DFT results

At the r2SCAN level, the (11-20) surface of LaAu2In [P63/mmc] (12.0 Å film) shows a mean distance to the nearest neighbour of 2.960 Å, a distance between the film's outermost nuclei of 9.835 Å and a shortest distance between two atoms of 2.891 Å.
At the PBEsol level, a neutral Ag_Sn center (5-fold site) in Ba2Ag4Sn3Bi [P-4m2] (30-atom cell) shows a density of states within about 0.4 eV of the Fermi level of 0.448 states/eV per atom.
According to SCAN+rVV10, a (11-20)-oriented Pd2In3 surface [P-3m1] (4.5 Å film) (remark: doubtful) has a density of states within about 0.2 eV of the Fermi level of 0.428 states/eV per atom.
According to r2SCAN, a neutral C_i center in TiHf4NbC6 [P3m1] (48-atom cell) has a largest shift of a host atom of 0.419 Å.
At the EAM (force field) level, PtPd5Ag4 [P4/mmm] shows a shear modulus (Hill average) of 43.90 GPa, a Young's modulus (Hill average) of 120.1 GPa, an elastic constant C11 of 240.6 GPa, an elastic constant C12 of 99.24 GPa, an elastic constant C13 of 130.8 GPa and an elastic constant C33 of 173.4 GPa.
According to r2SCAN+SOC, a Sb_Ag center in Ba2AgO3 [Immm] (1 in 5) (remark: doubtful: it includes the strain energy of another functional's geometry) has a substitution energy of -1.79 eV.
At the HSE06 level, a (100)-oriented RbAu2PSe4 surface [I222] (12.8 Å film) shows an electron affinity of 2.92 eV.
According to HSE06, a (100)-oriented Sr2BeP2 surface [Cmc21] (7.9 Å film) has a computed band gap of 1.50 eV.
According to LDA, HfTa5C6 [P4/mmm] has a density of states within about 0.4 eV of the Fermi level of 0.301 states/eV per atom.
According to HSE06, Ca3Y3AsP2S3 [Cm] has a transverse speed of sound in a polycrystal of 3.634 km/s and an elastic Debye temperature of 417.2 K.
At the evGW@r2SCAN level, Li2WO4-I (remark: doubtful: the k-mesh, or the interpolation on it, may be too coarse) shows a computed band gap of 9.28 eV. Experiment gives it an optical gap of 3.5 eV (indirect allowed Tauc fit, UV-Vis Kubelka-Munk Tauc plot).
At the PBEsol level, In substituting for Ga (site 3 of 6) in Ga6AlP6As [R3m] (1 in 18) shows a substitution energy of 0.47 eV.
At the PBEsol level, YRuRhSn [F-43m] (remark: without LO-TO splitting) shows a highest zone-center phonon of 206 cm⁻¹.
According to rMS-RPBEl, a Pd_Cu center in IrCoCuSi [F-43m] (1 in 8) has a density of states within about 0.4 eV of the Fermi level of 0.646 states/eV per atom.
At the LDA level, a (001)-oriented AuAsTe surface [C2/m] (13.1 Å film) shows a density of states within about 0.2 eV of the Fermi level of 0.133 states/eV per atom.
According to PBEsol, a Cs_Ba center in Ba2Au3AgGa4 [C222] (1 in 6) has a lattice constant a of 6.528 Å, a lattice constant b of 6.563 Å, a lattice constant c of 10.45 Å, a mean distance from the doped site to its 18 nearest neighbours of 3.585 Å and a change in volume per atom of 1.120 %.
At the r2SCAN+rVV10 level, a (10-10)-oriented ZrNbMn4 surface [P-3m1] (8.3 Å film) shows a magnetic moment of 1.92 μB per atom.
According to HSE06, a (110)-oriented KVCl6 surface [F-43m] (13.6 Å film) has an electron affinity of 6.15 eV.
According to HSE06, a (010)-oriented Ga3Al2P4Sb surface [Cm] (5.9 Å film) has a computed smallest direct gap of 1.167 eV.
At the r2SCAN+SOC level, the (010) surface of Mg4La2PtAg [Amm2] (4.4 Å film) shows a density of states within about 0.2 eV of the Fermi level of 0.721 states/eV per atom.
According to HSE06, a (001) film of PdIn (about 10 Å thick, with Al for the outermost In) has a computed band gap of 0.00 eV.
At the r2SCAN level, a (10-10)-oriented Sr2Ag3In6 surface [P-62m] (7.3 Å film) shows a mean distance to the nearest neighbour of 2.873 Å, a distance between the film's outermost nuclei of 5.264 Å and a shortest distance between two atoms of 2.660 Å.
At the HSE06 level, a neutral S vacancy (site 1 of 2) in Ge8S3Se5 [P1] (32-atom cell) shows a computed widest gap near the Fermi level of 0.871 eV and a computed gap between filled and empty levels of 0.871 eV.
At the PBEsol+DMFT level, a Ca_Pd center in delafossite PdCoO2 (1 in 7) shows a largest lasting moment of a d shell in the paramagnet of 0.112 μB and a largest instantaneous moment of a d shell of 1.032 μB.